First-principles data

Compound & System & Functional & Remark & E$_B$(Pt 4f7/2) (E$_F$ = 0, calibrated to one experimental line) [eV] & Pt 4f7/2 binding energy shift relative to the substrate peak [eV] & Initial-state part of BE(Pt 4f7/2) − BE(substrate Pt 4f7/2) [eV] & Core-hole screening contribution to the Pt 4f7/2 BE shift relative to the substrate signal [eV] \\
\hline
adsorbate-free Pt(111) & surface Pt atom (bonded to 9 Pt, and to C of the adsorbate; 0.2 Å above the adsorbate-free surface's top heavy atom) beside the adsorbed product of the step ZnEt2 → ZnEt* + Et*, adsorption density 0.94 nm⁻² & r2SCAN ΔSCF on r2SCAN+rVV10 geometries & its lab check passed, but had no case like this; the program warned about the relaxation's electronic state; the product may have lower forms & 71.50 & 0.44 & -0.03 & 0.47 \\